lanthanum (La) in P6/mmm, hexagonal by DFT (r2SCAN) (remark: metallic, and in good metals electrons carry most of the heat) → B/G 3.49, longitudinal acoustic velocity 2.42 km s⁻¹, shear-wave speed cs 1.10 km s⁻¹, average sound velocity 1.24 km s⁻¹, θD 111 K, amorphous limit of the lattice thermal conductivity 0.23 W/mK; vs experiment: La (P63/mmc): longitudinal speed of sound 2.8 km/s, Debye temperature 142 K (low-temperature value); La (α, P63/mmc): transverse speed of sound 1540 m/s, or 1.54 km/s
ZnBeTe2 in I-42d, tetragonal by r2SCAN+rVV10 → B/G 1.72, longitudinal acoustic velocity 4.29 km s⁻¹, shear-wave speed cs 2.46 km s⁻¹, average sound velocity 2.73 km s⁻¹, θD 278 K, amorphous limit of the lattice thermal conductivity 0.60 W/mK
SrYAg in I4mm, tetragonal by DFT (r2SCAN) (remark: metallic, and in good metals electrons carry most of the heat) → B/G 1.83, longitudinal acoustic velocity 3.51 km s⁻¹, shear-wave speed cs 1.98 km s⁻¹, average sound velocity 2.20 km s⁻¹, θD 206 K, amorphous limit of the lattice thermal conductivity 0.41 W/mK
ZrNi4Pt in F-43m, cubic by DFT (r2SCAN) (remark: metallic, and in good metals electrons carry most of the heat) → B/G 2.09, longitudinal acoustic velocity 5.60 km s⁻¹, shear-wave speed cs 3.02 km s⁻¹, average sound velocity 3.37 km s⁻¹, θD 430 K, amorphous limit of the lattice thermal conductivity 1.2 W/mK
Ti3Ta2NbC6 in C2/m, monoclinic by DFT (r2SCAN) (remark: metallic, and in good metals electrons carry most of the heat) → B/G 1.34, longitudinal acoustic velocity 8.21 km s⁻¹, shear-wave speed cs 5.02 km s⁻¹, average sound velocity 5.54 km s⁻¹, θD 749 K, amorphous limit of the lattice thermal conductivity 2.1 W/mK
NiScO(BO3) in Pmc21, orthorhombic by r2SCAN+U → B/G 2.41, longitudinal acoustic velocity 7.79 km s⁻¹, shear-wave speed cs 4.03 km s⁻¹, average sound velocity 4.51 km s⁻¹, θD 620 K, amorphous limit of the lattice thermal conductivity 1.9 W/mK
Sr2InGeS5 in Cmc21 by DFT (r2SCAN) (remark: metallic, and in good metals electrons carry most of the heat) → B/G 1.93, longitudinal acoustic velocity 4.46 km s⁻¹, shear-wave speed cs 2.47 km s⁻¹, average sound velocity 2.75 km s⁻¹, θD 285 K, amorphous limit of the lattice thermal conductivity 0.63 W/mK
NbPdPt2 in Pmmn by DFT (r2SCAN) (remark: metallic, and in good metals electrons carry most of the heat) → B/G 2.78, longitudinal acoustic velocity 4.88 km s⁻¹, shear-wave speed cs 2.41 km s⁻¹, average sound velocity 2.70 km s⁻¹, θD 323 K, amorphous limit of the lattice thermal conductivity 0.87 W/mK
Rb4HgAs2 in R-3m, rhombohedral by r2SCAN+rVV10 → B/G 2.30, longitudinal acoustic velocity 2.51 km s⁻¹, shear-wave speed cs 1.32 km s⁻¹, average sound velocity 1.47 km s⁻¹, θD 126 K, amorphous limit of the lattice thermal conductivity 0.24 W/mK
CaMn4Al8 in I4/mmm, tetragonal by DFT (r2SCAN) (remark: metallic, and in good metals electrons carry most of the heat) → B/G 1.19, longitudinal acoustic velocity 6.74 km s⁻¹, shear-wave speed cs 4.24 km s⁻¹, average sound velocity 4.67 km s⁻¹, θD 552 K, amorphous limit of the lattice thermal conductivity 1.3 W/mK
NbIrCuAl in F-43m by DFT (r2SCAN) → B/G 5.49, longitudinal acoustic velocity 4.99 km s⁻¹, shear-wave speed cs 1.91 km s⁻¹, average sound velocity 2.16 km s⁻¹, θD 264 K, amorphous limit of the lattice thermal conductivity 0.82 W/mK
BiRhTeO6 in P-31c, trigonal by DFT (r2SCAN) → B/G 2.32, longitudinal acoustic velocity 5.67 km s⁻¹, shear-wave speed cs 2.97 km s⁻¹, average sound velocity 3.32 km s⁻¹, θD 419 K, amorphous limit of the lattice thermal conductivity 1.2 W/mK
C20H10F2N2O2 in P-1 by r2SCAN+rVV10 → B/G 2.91, longitudinal acoustic velocity 3.62 km s⁻¹, shear-wave speed cs 1.76 km s⁻¹, average sound velocity 1.97 km s⁻¹, θD 271 K, amorphous limit of the lattice thermal conductivity 0.84 W/mK
MgInAlS4 in I-4, tetragonal by DFT (r2SCAN) → B/G 2.03, longitudinal acoustic velocity 4.71 km s⁻¹, shear-wave speed cs 2.57 km s⁻¹, average sound velocity 2.86 km s⁻¹, θD 295 K, amorphous limit of the lattice thermal conductivity 0.66 W/mK
Mg14CoBi in P-6m2, hexagonal by DFT (r2SCAN) (remark: metallic, and in good metals electrons carry most of the heat) → B/G 2.00, longitudinal acoustic velocity 4.94 km s⁻¹, shear-wave speed cs 2.71 km s⁻¹, average sound velocity 3.02 km s⁻¹, θD 321 K, amorphous limit of the lattice thermal conductivity 0.74 W/mK
BaAg2SnGe in I4mm, tetragonal by DFT (r2SCAN) (remark: metallic, and in good metals electrons carry most of the heat) → B/G 2.01, longitudinal acoustic velocity 3.67 km s⁻¹, shear-wave speed cs 2.01 km s⁻¹, average sound velocity 2.24 km s⁻¹, θD 228 K, amorphous limit of the lattice thermal conductivity 0.50 W/mK
LaRhAl4 in Pmma by DFT (r2SCAN) (remark: metallic, and in good metals electrons carry most of the heat) → B/G 1.61, longitudinal acoustic velocity 5.82 km s⁻¹, shear-wave speed cs 3.39 km s⁻¹, average sound velocity 3.76 km s⁻¹, θD 419 K, amorphous limit of the lattice thermal conductivity 0.98 W/mK
CoNi3Ge4 in Pm, monoclinic by DFT (r2SCAN) (remark: metallic, and in good metals electrons carry most of the heat) → B/G 2.10, longitudinal acoustic velocity 5.57 km s⁻¹, shear-wave speed cs 3.01 km s⁻¹, average sound velocity 3.36 km s⁻¹, θD 423 K, amorphous limit of the lattice thermal conductivity 1.2 W/mK
CaAs2 in P21/m, monoclinic by DFT (r2SCAN) → B/G 1.57, longitudinal acoustic velocity 4.55 km s⁻¹, shear-wave speed cs 2.67 km s⁻¹, average sound velocity 2.96 km s⁻¹, θD 310 K, amorphous limit of the lattice thermal conductivity 0.68 W/mK
SrMn(AsO4)2 in C2/m, monoclinic by r2SCAN+U → B/G 1.45, longitudinal acoustic velocity 5.55 km s⁻¹, shear-wave speed cs 3.32 km s⁻¹, average sound velocity 3.68 km s⁻¹, θD 464 K, amorphous limit of the lattice thermal conductivity 1.2 W/mK
laurionite-type lead hydroxybromide by DFT (r2SCAN) → B/G 2.53, longitudinal acoustic velocity 2.65 km s⁻¹, shear-wave speed cs 1.35 km s⁻¹, average sound velocity 1.51 km s⁻¹, θD 168 K, amorphous limit of the lattice thermal conductivity 0.41 W/mK
RbPrS2 in R-3m, rhombohedral by r2SCAN+rVV10 → B/G 1.65, longitudinal acoustic velocity 4.41 km s⁻¹, shear-wave speed cs 2.55 km s⁻¹, average sound velocity 2.84 km s⁻¹, θD 273 K, amorphous limit of the lattice thermal conductivity 0.55 W/mK
MgPtAuIn in F-43m, cubic by DFT (r2SCAN) (remark: metallic, and in good metals electrons carry most of the heat) → B/G 4.98, longitudinal acoustic velocity 3.56 km s⁻¹, shear-wave speed cs 1.42 km s⁻¹, average sound velocity 1.61 km s⁻¹, θD 184 K, amorphous limit of the lattice thermal conductivity 0.53 W/mK
PbTi(PO4)2 in C2/c, monoclinic by DFT (r2SCAN) → B/G 1.47, longitudinal acoustic velocity 5.09 km s⁻¹, shear-wave speed cs 3.04 km s⁻¹, average sound velocity 3.36 km s⁻¹, θD 422 K, amorphous limit of the lattice thermal conductivity 1.1 W/mK